Calculated properties

Compound & Space group & Case & Functional & Calculated occupied-unoccupied gap [eV] \\
\hline
Sn2Ge7Si7 & Pm & Sn-site As (next to 3 Ge and 1 Si), 1 in 4 & HSE & 0.000 \\